Computed values

## HfNi₃ [P6₃/mmc], (0001) facet, t_film = 10.7 Å
PBE results
remark: doubtful
electronic density of states near the Fermi level (within about 0.2 eV): 0.454 states/eV per atom

## Ti₂CSi [P2₁/m], (100) facet, t_film = 4.7 Å
AM05 results
work function: 4.19 eV

## manganese phosphide, slab model of the (100) surface, thickness: approx. 8 Å
r2SCAN results
work function: 4.97 eV

## InB₂P₂As [I4̄m2], C-on-P substitution (CP), substituted fraction x = 1/10
PBEsol results
electronic density of states near the Fermi level (within about 0.4 eV): 0.130 states/eV per atom

## zinc blende indium(III) arsenide [F4̄3m], neutral vacant As site (VAs), 32-site supercell
PBEsol results
remark: doubtful
net spin magnetisation per cell: 0.270 μ_B
max. atomic spin moment m_s: 0.015 μ_B

## zinc blende indium(III) nitride, (110) facet, t_film = 14.3 Å
HSE06 results
electron affinity (EA): 4.93 eV
measured: InN (P63mc): electron affinity 5.8 eV (approximate)

## Mg2Hg6SeSTe6 [R3m]
PBEsol results
density: 6.881 g/cm3
mean NN distance: 2.671 Å
a-axis length: 8.959 Å
c-axis length: 22.17 Å
average distance between each Mg atom and its closest neighbour: 2.504 Å

## HfW3O8 [C2/m]
optB88-vdW results
volume per atom: 11.7 Å^3/atom

## Cs₃TeH [Pm3̄m]
PW91 results
calculated energy band gap: 2.31 eV

## α-SnS [Pnma]
LDA results
calculated smallest direct gap: 0.993 eV
measured: smallest direct gap 1.3 eV (orthorhombic)

## CsYHgSe₃ [Cmcm]
vdW-DF-cx results
CBM effective mass: 0.23 m0

## MgCdZnO₃ [Cm]
PBEsol results
formation energy from the elements: -1.71 eV per atom

## ordered Ge₀.₅Si₂.₅N₄ [Pm], Ga-on-Si substitution (GaSi) (site 4 of 5), substituted fraction x = 1/10
PBE+D3 results
remark: doubtful: it includes the strain energy of another functional's geometry
ΔE_sub: 3.84 eV

## Hf₃Zr₂CN₄ [Cm], neutral vacant Zr site (VZr) (next to 6 N), 30-site supercell
LDA results
electronic density of states near the Fermi level (within about 0.4 eV): 0.219 states/eV per atom

## ordered Ta₀.₄Nb₀.₆N [P6̄m2], neutral vacant Nb site (VNb) (site 1 of 2), 40-site supercell
PBE results
electronic density of states near the Fermi level (within about 0.4 eV): 0.235 states/eV per atom

## tungsten trisulphide [P4/ncc], ultrathin sheet, number of layers: 1
HSE06@PBE results
ionization potential: 5.92 eV

## Cd2Zn2S3Se [P3m1], neutral Cd-on-Zn antisite (site 3 of 4), 48-atom cell, from the pure elements
PBEsol results
defect formation enthalpy ΔH_f: 0.19 eV

## Pb₂Al₃GaO₈ [P1]
LDA results
remark: doubtful
harmonic average of the effective mass of holes over crystal directions: 1.387 m0

## NaLiSe [F4̄3m], (110) facet, t_film = 18.4 Å
HSE06@PBE results
remark: doubtful: the cells may differ in a second way, such as a distortion that only some of them made, so their differences needn't come from the stated change
calculated energy band gap: 3.10 eV

## SnGeSb₂Te₅ [Cm], (010) facet, t_film = 6.2 Å
LDA results
ionization potential: 4.79 eV

## Al₂Cu [P2/m], In-on-Al substitution (InAl) (next to 8 Al and 4 Cu), substituted fraction x = 1/24
PET-MAD-S 1.6 (machine-learned potential) results
ΔE_sub: 0.96 eV

## PbGeSSe [Pmn2₁], (100) facet, t_film = 8.0 Å
PET-OMAD-S (machine-learned potential) results
surface formation energy: 0.29 J m-2

## zinc blende cadmium selenide [F4̄3m]
SevenNet-0 (machine-learned potential) results
isotropic shear modulus μ (Hill approximation): 12.88 GPa
modulus of elasticity (Hill average): 35.28 GPa
elastic stiffness constant C11: 55.57 GPa
elastic stiffness constant C12: 39.67 GPa
elastic stiffness constant C44: 17.81 GPa
measured: CdSe (F-43m): Young's modulus 53 GPa (film, on GaSb (211)B substrate, nanoindentation); CdSe (P63mc): shear modulus 15.3 GPa

## Ca6AsNSb2 [Fm-3m]
PBEsol results
calculated energy band gap: 0.53 eV